SnRh (space group P-3m1, no. 164), $\mathrm{Co_{Rh}}$, sublattice concentration 1/18
functional: hybrid DFT (HSE06)
D(E) averaged from about 0.4 eV below to about 0.4 eV above E$_{F}$: 0.315 states/eV per atom

CuPt$_{3}$Ba$_{2}$Ge$_{4}$ (space group P-4m2, no. 115), neutral $\mathrm{Ge_{Pt}}$ (5-fold site), supercell of 30 atoms
functional: hybrid DFT (HSE06)
D(E) averaged from about 0.4 eV below to about 0.4 eV above E$_{F}$: 0.388 states/eV per atom

Pt2Cu3Al2 (space group R3m), neutral Al vacancy (next to 6 Al, 3 Cu and 3 Pt), 28-atom cell
functional: DFT (r2SCAN)
D(E) averaged from about 0.4 eV below to about 0.4 eV above E$_{F}$: 0.423 states/eV per atom

Ir$_{6}$ScSi$_{4}$ (space group P-6m2, no. 187), $\mathrm{Bi_{Si}}$ (6-fold site), sublattice concentration 1/12
functional: TM
D(E) averaged from about 0.4 eV below to about 0.4 eV above E$_{F}$: 0.368 states/eV per atom

In$_{3}$Pd$_{12}$Sb (space group P4/mmm, no. 123), neutral $\mathrm{H_{i}}$, supercell of 32 atoms
functional: hybrid DFT (HSE06)
D(E) averaged from about 0.4 eV below to about 0.4 eV above E$_{F}$: 0.341 states/eV per atom

Ga$_{4}$YLa$_{3}$ (space group P4/mmm, no. 123), neutral $\mathrm{C_{i}}$, supercell of 32 atoms
functional: r2SCAN+SOC
D(E) averaged from about 0.4 eV below to about 0.4 eV above E$_{F}$: 0.557 states/eV per atom

Ni$_{6}$ZrGe$_{6}$ (space group P-31m, no. 162)
functional: hybrid DFT (HSE06)
D(E) averaged from about 0.4 eV below to about 0.4 eV above E$_{F}$: 0.425 states/eV per atom

Au (space group Im-3m), Sn substituting for Au, 1 in 54
functional: DFT (r2SCAN)
D(E) averaged from about 0.4 eV below to about 0.4 eV above E$_{F}$: 0.305 states/eV per atom

AlCr$_{8}$Zr$_{3}$ (space group P3m1, no. 156)
functional: DFT (LDA)
D(E) averaged from about 0.4 eV below to about 0.4 eV above E$_{F}$: 1.033 states/eV per atom

Pd$_{5}$Ir (space group P-6m2, no. 187), $\mathrm{Zn_{Pd}}$ (site 2 of 3), sublattice concentration 1/45
functional: DFT (r2SCAN)
D(E) averaged from about 0.4 eV below to about 0.4 eV above E$_{F}$: 1.594 states/eV per atom

CoScP (space group Pnma, no. 62)
functional: DFT-PBEsol
D(E) averaged from about 0.4 eV below to about 0.4 eV above E$_{F}$: 0.685 states/eV per atom

YSi$_{3}$ (space group I4/mmm, no. 139)
functional: BEEF-vdW
D(E) averaged from about 0.4 eV below to about 0.4 eV above E$_{F}$: 0.365 states/eV per atom

SnGe$_{2}$Si$_{4}$ (space group P1, no. 1), $\mathrm{As_{Sn}}$ (next to 1 Ge, 1 Si and 2 Sn), sublattice concentration 1/4
functional: mBEEF
D(E) averaged from about 0.4 eV below to about 0.4 eV above E$_{F}$: 0.188 states/eV per atom

Al$_{2}$PtRh (space group Cmmm, no. 65), neutral $\mathrm{Al_{Pt}}$, supercell of 32 atoms
functional: DFT-PBEsol
D(E) averaged from about 0.4 eV below to about 0.4 eV above E$_{F}$: 0.329 states/eV per atom

Cu$_{6}$As$_{2}$PS$_{7}$ (space group Cc, no. 9), pair in the middle configuration
functional: DFT-PBEsol
D(E) averaged from about 0.4 eV below to about 0.4 eV above E$_{F}$: 0.337 states/eV per atom
pair association energy (negative favors association): 0.014 eV

SrPt4B (space group P6/mmm), neutral Pt vacancy (13-fold site), 36-atom cell
functional: DFT-PBEsol
D(E) averaged from about 0.4 eV below to about 0.4 eV above E$_{F}$: 0.477 states/eV per atom